Simulation summary

tetragonal rutile tin(IV) oxide, vacancy–F complex (V_Sn–F_O), charge -2, spin 1/2, about C1 symmetry, nucleus: Sn with 6 O at 2.06 to 2.08 Å, 3.57 Å from the atom with the most spin
functional: PBEsol on HSE06 geometries
remark: the isotropic part lacks core polarization
isotropic ¹¹⁹Sn hyperfine coupling a: 36.3 MHz
axial ¹¹⁹Sn hyperfine coupling b (A∥ = a + 2b): -0.83 MHz